{"formula": "monoclinic Sc2Zr4Sn3C3", "sg": "C2/c", "xc": "r2SCAN", "states at Fermi level with spin-orbit coupling [per eV per atom]": 0.33}
{"formula": "triclinic C18H9N5", "sg": "P-1", "xc": "HSE06", "computed least direct gap [eV]": 2.30, "computed band gap with spin-orbit coupling [eV]": 2.22}
{"formula": "Ge2Se3S", "sg": "Cm", "xc": "r2SCAN+rVV10", "volume [Å³ per atom]": 28.3}
{"formula": "C36H16F10O2", "sg": "P-1", "xc": "r2SCAN+rVV10", "nearest neighbours (C–H) [Å]": 1.08, "nearest neighbours (C–O) [Å]": 1.21, "nearest neighbours (C–F) [Å]": 1.32, "nearest neighbours (C–C) [Å]": 1.37}
{"formula": "triclinic MgCoO3", "sg": "P-1", "xc": "r2SCAN+U", "nearest neighbours (Co–O) [Å]": 1.83, "nearest neighbours (Mg–O) [Å]": 2.00}
{"formula": "tetragonal Sc5MgAu4", "sg": "P4/mmm", "xc": "r2SCAN", "nearest neighbours (Sc–Au) [Å]": 2.87, "nearest neighbours (Sc–Mg) [Å]": 3.10}
{"formula": "hexagonal SrLa2Ge6", "sg": "P6/mmm", "xc": "r2SCAN", "mean Bader charge (Sr) [e]": 1.38, "mean Bader charge (La) [e]": 1.49, "mean Bader charge (Ge) [e]": -0.73}
{"formula": "monoclinic Rb2Bi2US6", "sg": "C2/m", "xc": "r2SCAN+rVV10", "mean electron effective mass [electron masses]": 22.00}
{"formula": "triclinic K2ReBrCl6", "sg": "P1", "xc": "r2SCAN+rVV10", "hole mass (at 13° from [10−1]) [m_e]": 32, "hole mass (at 27° from a) [m_e]": 44}
{"formula": "rhombohedral Y3Pt7Cu2", "sg": "R-3m", "xc": "r2SCAN", "mean interband ε2 from 800 to 2500 nm": 49}
{"formula": "orthorhombic YCr2Fe10", "sg": "Immm", "xc": "r2SCAN", "resistivity times mean free path along worst axis [×10⁻¹⁶ Ω m²]": 28.1, "spin polarisation of current [%]": 42}
{"formula": "orthorhombic ZrCoAu", "sg": "Cmcm", "xc": "r2SCAN", "formation energy [eV per atom]": -0.41}
{"formula": "monoclinic SrVO3", "sg": "P2_1/m", "xc": "r2SCAN+U", "mean spins with what they induce (V) [μB]": 1}
{"formula": "tetragonal CaZnAl3", "sg": "I4mm", "xc": "r2SCAN", "elastic constant (C11) [GPa]": 125, "elastic constant (C12) [GPa]": 36.6, "elastic constant (C13) [GPa]": 30.3, "elastic constant (C33) [GPa]": 156, "elastic constant (C44) [GPa]": 60.1, "elastic constant (C66) [GPa]": 46.3}
{"formula": "rhombohedral K2Zn3AlF12", "sg": "R-3m", "xc": "r2SCAN", "field gradient Vzz (K) [×10²¹ V/m²]": -0.41, "field gradient's asymmetry (K)": 0.00, "quadrupole coupling size (K) [MHz]": 0.599, "highest NQR line (K) [MHz]": 0.300, "field gradient Vzz (Zn) [×10²¹ V/m²]": -3.57, "field gradient's asymmetry (Zn)": 0.14}
{"formula": "monoclinic PaZrBr5", "sg": "P2_1/m", "xc": "r2SCAN+rVV10", "field gradient Vzz (Zr) [×10²¹ V/m²]": 8.69, "field gradient's asymmetry (Zr)": 0.57, "quadrupole coupling size (Zr) [MHz]": 37.0, "highest NQR line (Zr) [MHz]": 10.5}
{"formula": "monoclinic ZrSnGe2O7", "sg": "C2", "xc": "r2SCAN shifted to the HSE06 gap", "onset of direct absorption at 1 per μm [eV]": 4.16, "computed onset above band gap [eV]": 0.05, "onset of direct absorption at 10 per μm [eV]": 4.39, "direct absorption at 589 nm [per μm]": 0.00, "efficiency of an ideal solar cell 0.5 μm thick by direct absorption [%]": 0.0}
{"formula": "triclinic CaCo2Mn4O12", "sg": "P1", "xc": "r2SCAN+U+rVV10", "energy above hull [meV/atom]": 56, "density [g/cm³]": 4.60}
{"formula": "cubic Sr2BiNbO6", "sg": "Pn-3", "xc": "r2SCAN", "mean Bader charge (Sr) [e]": 1.65, "mean Bader charge (Bi) [e]": 1.93, "mean Bader charge (Nb) [e]": 2.85, "mean Bader charge (O) [e]": -1.35}
{"formula": "rhombohedral RbBO2", "sg": "R-3c", "xc": "r2SCAN shifted to the HSE06 gap", "refractive index at long wavelengths": 1.54, "electronic permittivity": 2.37, "refractive index at 589 nm": 1.55, "birefringence at long wavelengths": 0.068, "birefringence at 589 nm": 0.071, "Abbe number": 72}
{"formula": "triclinic La2MoO4(SeO3)2", "sg": "P-1", "xc": "r2SCAN with spin–orbit coupling", "valence spin splitting [meV]": 0.00, "valence spin splitting coefficient α [eV Å]": 0.00, "conduction spin splitting [meV]": 0.00, "conduction spin splitting coefficient α [eV Å]": 0.00}
{"formula": "orthorhombic NaCuUSe3", "sg": "Cmcm", "xc": "r2SCAN shifted to the HSE06 gap", "computed onset above band gap [eV]": 0.37, "onset of direct absorption at 10 per μm [eV]": 2.46, "direct absorption at 589 nm [per μm]": 0.00, "efficiency of an ideal solar cell 0.5 μm thick by direct absorption [%]": 13.4}
{"formula": "orthorhombic ScHfAu6", "sg": "Pmm2", "xc": "r2SCAN", "reflectance (450 nm) [%]": 42, "reflectance (550 nm) [%]": 51, "reflectance (633 nm) [%]": 54, "reflectance (650 nm) [%]": 54}
{"formula": "rhombohedral Sc3Co7Ni2", "sg": "R-3m", "xc": "r2SCAN", "formation energy [eV per atom]": -0.23}